First-principles data

glassy Ta2O5, reaction Ta-O + NH3 → Ta-NH2 + H-O of one molecule with one Ta-O bond, attack on the Ta of an TaO6 unit at one 2.04 Å bond chosen for a low saddle point, leaving O shared by 2 Ta with a bridging angle of 110° by r²SCAN on r²SCAN+rVV10 geometries (remark: barely checked against measurements; a learned potential made the glass; other bonds change too; probably about 0.2 eV too low, to judge by coupled cluster on molecules; the search is unsure in glasses with a metal; includes the molecule's move from another atom, where it may react more easily; the attacked bond doesn't fully break) -> transition-state energy above the molecule's lowest state beside the bond 0.65 eV
non-crystalline In–Ga–Zn oxide with [In]:[Ga]:[Zn] = 2:1:1, O atom (neighbours Ga at 1.92 Å (which has 4 O), In at 2.11 Å (5 O), In at 2.25 Å (6 O), In at 2.45 Å (5 O)), pristine, quenched model 3, 1 eV broadening, energies calibrated against the measured ZnO peak by LAK with a full core hole on r²SCAN geometries (remark: such values missed their lab check; a learned potential made the glass) -> E_onset (O K-edge, σ = 0.25 Mb) 532.04 eV, center of mass of the O K-edge XAS spectrum between 528 and 548 eV 538.25 eV, location of the 1st of 4 maxima in the O K-edge absorption cross-section 534.1 eV, absorption peak position E_peak at the O K edge (peak 2 of 4) 537.1 eV, O K-edge XANES peak position (peak 3 of 4) 539.3 eV, energy position of peak 4 of 4 in the O K-edge X-ray absorption near-edge structure 541.8 eV
Ni at the (10-11)[1-210] symmetric tilt grain boundary in hcp Ru, substituting for Ru, 1.52 solute atoms per nm² by r²SCAN + Landauer transport (remark: this method missed its lab check on pure metals' clean boundaries; may not be converged) -> excess specific resistance relative to the clean boundary 0.066 fΩ m², specific resistance (resistance × area) 0.351 fΩ m², mean probability of electron backscattering at the interface 36.3 %, Landauer conductance divided by cross-sectional area 1.035 ×10¹⁵ S/m²
reaction YO(OH)(g) + e⁻ → YO(g) + OH⁻(g) by B2GP-PLYP-D3(BJ)//ωB97X-D3(BJ) (remark: not checked against measurements) -> thermochemical onset at 0 K 2.81 eV
second transition state in the aqueous cleavage of the Si-C bond of Si(OH)3-CH2CH2SiH3 (a cluster model of SiC or SiCO) by F⁻, 3 further explicit waters, etchant at 1 mol/L, associative path; at this point: Si-C breaks and H transfer by B3LYP-D4/C-PCM -> length of the Si–C bond to the leaving group 2.502 angstrom, absolute value of the imaginary frequency 1190 cm-1
gaseous IrCp(C2H4), name: (cyclopentadienyl)(ethylene)iridium by ωB97M-V//ωB97X-D3(BJ) -> Ir 5d contribution to the orbital occupied by the extra electron at the optimized anion geometry 56 %, C 2p contribution to the orbital occupied by the extra electron at the optimized anion geometry 33 %, H 1s contribution to the orbital occupied by the extra electron at the optimized anion geometry 4 %, r_rms of the extra electron's orbital in the relaxed anion 1.9 angstrom
bare TiN(100) slab, reaction RuO4 → RuO3* + O* at a full inhibitor layer of pyridine (bound by pyridine → C5H4N* + ½ H2; 4.5 per nm²), A = 1.78 nm² per cell by optB88-vdW//r²SCAN+rVV10 (remark: not checked against measurements; from a constrained structure, not a true saddle; its electronic state is in doubt) -> transition-state energy relative to the separated reactants -3.83 eV, ΔETS = ETS(with inhibitor) − ETS(without inhibitor), best site on each surface 2.23 eV
amorphous InGaZnO4 of low density (5.53 g/cm³), O atom (bonded to 1 Ga and 2 Zn; 2.98 Å from the defect) at interstitial H (charge -1; as H on metal; nearest metals Zn at 1.7 Å, Zn at 1.7 Å, Ga at 3.3 Å, Zn at 3.5 Å and In at 3.7 Å) by LAK on r²SCAN geometries (remark: such values missed their lab check; a learned potential made the glass; usually not the lowest form at this charge) -> C_Q(¹⁷O) 4.35 MHz
Rh (rhodium) (Fm-3m, #225), He_i migration by RPBE + harmonic transition-state theory on rescaled r²SCAN geometries and vibrations (remark: not checked against measurements; rough, as the barrier is comparable to kT; most of the impurity would be trapped at vacancies, so a measured diffusivity would be lower) -> log₁₀ D (D in m²/s) at 100 °C -9.7, log₁₀ D (D in m²/s) at 400 °C -8.7, log₁₀ D (D in m²/s) at 800 °C -8.2, effective activation energy of diffusivity, −kB d(ln D)/d(1/T), at 400 °C 0.17 eV, log10 D0 (D0 in m²/s, T = 400 °C) -7.4
w-GaN:In with In at 33.3% of cation sites, (0001) thin film under +1% biaxial strain, one quasirandom Ga32In16N48 supercell by DFT (LDA) (remark: the same calculation in r2SCAN+rVV10 missed its lab check) -> in-plane optical dielectric constant (perpendicular to c) 6.66, ε∞ (E ∥ c) 6.81
a-Al2O3 slab with 7.2 surface OH per nm², reaction Mo(MeCp)(CO)2(NO) → Mo(MeCp)(CO)(NO)* + CO (Mo(MeCp)(CO)2(NO) = dicarbonyl(methylcyclopentadienyl)(nitrosyl)molybdenum) at a full inhibitor layer of (dimethylamino)trimethylsilane (bound by SiMe3(NMe2) + H* → SiC3H9* + C2H7N; 2.7 per nm²), less one molecule per cell,, 1.11 nm² slab cell, gas phase at 10 Pa by transition-state theory on r²SCAN+rVV10 (remark: not checked against measurements; one patch of a glass that a learned potential made; the slab has a lower form; with estimated vibrations) -> activation energy from the local Arrhenius slope for gaseous product desorption at 250 °C 0.27 eV, lg(A/s⁻¹), desorption of the gaseous product, T = 250 °C 13.8, common logarithm of k_des in s⁻¹ for the volatile product at 250 °C 11.2
substitutionally doped 2H-MoS2 (P63/mmc, V on Mo, site fraction 12.5%, N_V = 2.3×10²¹ cm⁻³), bulk layered crystal, periodic array of neutral dopants, at the undoped r2SCAN+rVV10 lattice, site symmetry -6m2 by r²SCAN+rVV10 (remark: not checked against measurements) -> average V nearest-neighbor distance 2.350 angstrom, magnitude of the V off-centring from the lattice site 0.00 angstrom, average first-shell distance around the replaced atom in the undoped lattice 2.405 angstrom
zincblende aluminum phosphide, hydrogen at the phosphorus position by DD-RSH-CAM -> r_min(H–Al), charge state q = 0 1.68 angstrom, magnitude of the H displacement from its lattice site for defect charge 0 1.36 angstrom, r_min(H–Al), charge state q = -1 1.78 angstrom, magnitude of the H displacement from its lattice site for defect charge -1 1.27 angstrom
gas-phase dissociative electron attachment e⁻ + SnCl3(NEtMe) → SnCl3 + NEtMe⁻ by r²SCAN-D4//ωB97X-D3(BJ) (remark: not checked against measurements) -> thermochemical onset at 0 K 1.68 eV
the gas-phase reaction CoO → Co + O by a collision-limit estimate on CCSD(T)//PBE0-D3(BJ) with Lindemann falloff (remark: not checked against measurements; a large T1 diagnostic; the program warned about an electronic state) -> log10 of the upper limit to the rate constant in s⁻¹ at 300 °C in 100 Pa of N2 -27.1
4H-SiC (P63mc) with Al on 6.25% of the Si sites (3.0×10²¹ cm⁻³), periodic array of neutral dopants, site beside 4 C (hexagonal), at the undoped r2SCAN lattice, site symmetry 3m, no spin-orbit coupling by HSE06 on r²SCAN geometries (remark: not checked against measurements; another form is close in energy, and other methods may prefer it; the mass is rough, as the band is strongly mixed) -> carrier group velocity at the Fermi surface divided by that of the pristine host band, corrected for the array's zone folding 0.89
a-SiO2 slab with 4.1 surface OH per nm², (cyclopentadienyl)tris(dimethylamido)hafnium adsorbed on a full inhibitor layer of benzotriazole (bound by benzotriazole + OH* → C6H4N3* + H2O; 2.1 per nm²), A = 1.45 nm² per cell by transition-state theory on HSE06-D3(BJ)//r²SCAN+rVV10 (remark: not checked against measurements; one patch of a glass that a learned potential made; the slab has a lower form; with estimated vibrations) -> activation energy for molecular desorption from the Arrhenius equation at 250 °C 0.96 eV, log10 of the molecular desorption rate constant in s⁻¹ at 150 °C 7.6, log10 of the molecular desorption rate constant in s⁻¹ at 250 °C 9.8, log10 of the molecular desorption rate constant in s⁻¹ at 350 °C 11.3
gas-phase dissociative ionization e⁻ + AlMe2(NMe2) → AlMe2 + NMe2⁺ + 2 e⁻ by CCSD(T)//ωB97X-D3(BJ) (remark: not checked against measurements; a ground state's spin is unsure; the ion is taken intact, though it has a lower isomer) -> thermochemical onset at 0 K 13.10 eV
w-AlN:In with In at 8.33% of cation sites, (0001) thin film under -2% biaxial strain, one quasirandom Al44In4N48 supercell by DFT (r2SCAN) (remark: the same calculation in r2SCAN+rVV10 missed its lab check) -> thickness-mode electromechanical coupling coefficient kt² 3.2 %
Rh2Si (Pnma, #62) by rev-vdW-DF2 -> d_min(Rh-Rh) 2.780 angstrom, closest Rh-Si contact 2.404 angstrom
GaN (P63mc), interstitial Ni at the threading mixed (a+c) dislocation, Burgers vector 1/3⟨11-23⟩, line along [0001], glide plane (1-100), lowest core structure found, one defect per 10.4 Å of line by HSE06 on r²SCAN geometries (remark: the same calculation in r2SCAN missed its lab check in Si; the core shifts or is rebuilt, so it depends on the defects' spacing; may not be converged with the cell's size) -> dislocation binding energy of the defect with charge +1, positive if attractive 4.03 eV, dislocation binding energy of the defect with charge +2, positive if attractive 3.86 eV, dislocation binding energy of the defect with charge 0, positive if attractive 4.60 eV
bare CoSi2(111), ending in a Si-Co-Si trilayer, Mo atom (in C5MoO5; bonded to 5 C, and to 2 Si and Co of the surface) of reacted Mo(CO)6 (split into C5MoO5 (on Co and Si) and CO (on Co)), coverage 0.91 per nm² by r²SCAN+rVV10 (remark: other products may be lower) -> d_min(Mo–C) 1.98 angstrom, d_max(Mo–C) 2.07 angstrom, smallest r(Mo–Si) to a substrate atom 2.94 angstrom, d_max(Mo–Si) to the surface 2.96 angstrom, adsorbate–surface Mo–Co bond length 2.98 angstrom, height relative to the topmost heavy atom of the surface before adsorption 2.3 angstrom
HF2⁻-induced Si–Si cleavage of SiH2(OH)-SiF3 in water (cluster model for Si), 3 additional explicit H₂O, etchant at 1 mol L⁻¹, associative reaction path by PBE0-D3(BJ)/SMD//B3LYP-D4 (remark: this method missed its lab check; in ωB97M-V/SMD it lies below a neighboring minimum, so is no barrier from that side) -> Gibbs free energy change at 25 °C from the separated reactants to transition state 4 (H-transfer step) -3.9 kJ/mol
MoO(OH)Cl2* → MoOCl2* + OH* on the Mo/N-terminated β-Mo2N(001) surface by rev-vdW-DF2 (remark: this method puts whole depositions too far uphill) -> ΔE of reaction with adsorbates at infinite separation 0.86 eV
Al7BN8 (Cm, #8), titanium at the aluminum position, ordered compound, not a random alloy, Wyckoff site 4b, 4 × N at d_avg = 1.90 Å by DFT (r2SCAN) (remark: the spin is unsure) -> no. of unpaired e⁻ (charge +1) 0.0, no. of unpaired e⁻ (charge 0) 1, no. of unpaired e⁻ (charge -2) 1, local magnetic moment on the Ti atom in charge state 0, within its PAW sphere 0.70 μB, local magnetic moment on the Ti atom in charge state -2, within its PAW sphere 0.72 μB
the reaction Ta(HBr)(NH)Br3* → Ta(NH)Br3* + HBr* on N-terminated ε-TaN(10-11) by harmonic transition-state theory on optB88-vdW//rev-vdW-DF2 (remark: the same calculation in rev-vdW-DF2 missed its lab check on barriers) -> lg(k_fwd/s⁻¹) at 200 °C 11.3, lg(k_fwd/s⁻¹) at 300 °C 11.5, lg(k_fwd/s⁻¹) at 400 °C 11.6, base-10 logarithm of the per-site reverse rate constant in s⁻¹ at 300 °C and unit coverages 3.6
NiAs-type AuSn, J ∥ [-12-10] on (10-10), single crystal, Fuchs-Sondheimer-type diffuse surfaces with p = 0 by r²SCAN + a Boltzmann size-effect model (remark: not checked against measurements; its bulk resistivity comes from a calculation that missed its lab check) -> square-wire resistivity at 295 K and 5 nm linewidth 33.7 uOhm cm, square-wire resistivity at 295 K and 10 nm linewidth 22.0 uOhm cm, square-wire resistivity at 295 K and 20 nm linewidth 16.2 uOhm cm
Cu (111), bare, reaction Hf(NMe2)4 → C8H23HfN4* + H* (by C-H scission; Hf(NMe2)4 = tetrakis(dimethylamido)hafnium) at a full inhibitor layer of acetic acid (bound by AcOH → C2H3O2* + ½ H2; 6.7 per nm²), less one molecule per cell,, A = 1.48 nm² per cell by r²SCAN+rVV10 (remark: not checked against measurements) -> transition-state energy relative to the separated reactants 0.23 eV, activation energy Ea referenced to the adsorbed state 1.12 eV
SiH3(NMe2) adsorbed on hydroxylated monoclinic HfO2(-111), with 2.3 terminal OH, 2.3 bridging OH and 2.3 H2O per nm², coverage 0.76 per nm², intact by rev-vdW-DF2//r²SCAN+rVV10 (remark: not checked against measurements) -> adsorption energy E_ads (negative = exothermic) -0.61 eV
gas-phase dissociative ionization e⁻ + GaMe2(nPr) → GaMe2 + nPr⁺ (rearranged) + 2 e⁻ by ωB97M-V//ωB97X-D3(BJ) (remark: not checked against measurements) -> thermochemical onset at 0 K 10.14 eV
TiN(001)/HfO2(010)/TiN(001) heterostructure with HfO2 in the monoclinic phase, Ti atom (bonded to 1 O at 2.05 Å and 5 N at 2.07 to 2.23 Å; in the electrode's outer plane) in a stack by DFT (r2SCAN) (remark: one small model of the interface; the stack has a lower, rebuilt form) -> Bader charge on Ti in the ground state 1.97 e
one Pd atom on a suspended graphene membrane with two adjacent carbon atoms missing by HSE06+rVV10 on r²SCAN+rVV10 geometries (remark: not checked against measurements; leaving the opening costs more) -> through-sheet diffusion barrier from where the atom lands 0.07 eV